DFT results

Q: What does HISS give for Pt4Al3In3 (Cm)?
A: The electronic density of states near the Fermi level (within about 0.4 eV) is 0.160 states/eV per atom.

Task: estimate the HSE06 result for a V<sub>Pd</sub><sup>×</sup> center (12-fold site) in Sn<sub>2</sub>Pd<sub>6</sub>Te (P-62m, #189) (calculated in a cell of 27 atoms).
Answer: electronic density of states near the Fermi level (within about 0.4 eV) 0.313 states/eV per atom

Task: estimate the OFR2 result for a Bi<sub>Nb</sub> center in Pd<sub>2</sub>Nb (Immm, #71) (1-in-9 replacement).
Answer: electronic density of states near the Fermi level (within about 0.4 eV) 0.685 states/eV per atom

Q: What does WC give for a Mn<sub>V</sub> center (site 1 of 3) in V<sub>3</sub>Ta<sub>2</sub>TiC<sub>3</sub> (P3m1, #156) (1-in-12 replacement)?
A: The electronic density of states near the Fermi level (within about 0.4 eV) is 0.634 states/eV per atom, the spin polarization near the Fermi level is -3.32 %, the net spin magnetisation per cell is 1.437 μB and the largest on-site spin moment is 1.801 μB.

Task: estimate the r²SCAN result for Cu<sub>4</sub>Co<sub>3</sub>Sc<sub>2</sub> (Fmmm, #69).
Answer: electronic density of states near the Fermi level (within about 0.4 eV) 0.539 states/eV per atom, spin polarization near the Fermi level -24.69 % and largest on-site spin moment 1.561 μB

Q: What does r²SCAN give for a V<sub>Zr</sub><sup>×</sup> center (next to 1 Sc, 12 Zn and 3 Zr) in Zn<sub>8</sub>Zr<sub>3</sub>Sc (P3m1, #156) (calculated in a cell of 36 atoms)?
A: The electronic density of states near the Fermi level (within about 0.4 eV) is 0.817 states/eV per atom.

Task: estimate the mBEEF result for a W<sub>Sc</sub> center (8-fold site) in InZn<sub>2</sub>Sc<sub>3</sub> (P4/mmm, #123) (1-in-12 replacement).
Answer: electronic density of states near the Fermi level (within about 0.4 eV) 0.634 states/eV per atom

Q: What does PBEsol give for a Ni<sub>Pt</sub> center (site 2 of 2) in Zn<sub>4</sub>AuPt<sub>3</sub> (P4/mmm, #123) (1-in-12 replacement)?
A: The electronic density of states near the Fermi level (within about 0.4 eV) is 0.256 states/eV per atom.

Q: What does PBEsol give for Au substituting for Pd in LuPd2Si2 (I4/mmm) (1 in 10)?
A: The electronic density of states near the Fermi level (within about 0.4 eV) is 0.459 states/eV per atom.

Task: estimate the SCAN+rVV10 result for a Be<sub>Si</sub> center in Ti<sub>3</sub>C<sub>2</sub>Si MAX phase (1-in-8 replacement).
Answer: electronic density of states near the Fermi level (within about 0.4 eV) 0.286 states/eV per atom

Task: estimate the r²SCAN result for a Ga<sub>Si</sub> center in Rh<sub>5</sub>Ge<sub>2</sub>Si (Pbam, #55) (1-in-4 replacement).
Answer: electronic density of states near the Fermi level (within about 0.4 eV) 0.508 states/eV per atom

Task: estimate the WC result for MnSc<sub>3</sub>N (R-3c, #167).
Answer: electronic density of states near the Fermi level (within about 0.4 eV) 1.118 states/eV per atom, spin polarization near the Fermi level -25.02 % and largest on-site spin moment 3.295 μB

Task: estimate the rev-vdW-DF2 result for a Nb<sub>Mo</sub><sup>×</sup> center (site 3 of 3) in Mo<sub>6</sub>NbTa (P4/mmm, #123) (calculated in a cell of 32 atoms).
Answer: electronic density of states near the Fermi level (within about 0.4 eV) 0.550 states/eV per atom

Task: estimate the r²SCAN result for Ti3Pt2Ni (P21/m) (remark: doubtful: it relaxed to a cell whose proportions differ from the given one's by over 8%).
Answer: electronic density of states near the Fermi level (within about 0.4 eV) 0.770 states/eV per atom

Q: What does HSE06 give for SnIn<sub>7</sub>Rh<sub>2</sub>Ca<sub>2</sub> (Pmm2, #25) (middle pair)?
A: The electronic density of states near the Fermi level (within about 0.4 eV) is 0.202 states/eV per atom.

Task: estimate the PBEsol result for an O<sub>S</sub> center in Ti<sub>7</sub>As<sub>2</sub>S<sub>2</sub> (Imm2, #44) (1-in-6 replacement).
Answer: electronic density of states near the Fermi level (within about 0.4 eV) 0.662 states/eV per atom